## monoclinic ZrO2 (space group P21/c), Mg on Zr's site next to Nb on Zr's site
DFT-r2SCAN results
remark: the host may rearrange around Mg_Zr–Nb_Zr(+1)
pair binding energy ((Mg_Zr-Nb_Zr)^{+1} from Mg_Zr^{0} + Nb_Zr^{+1}, > 0 is attractive): 0.13 eV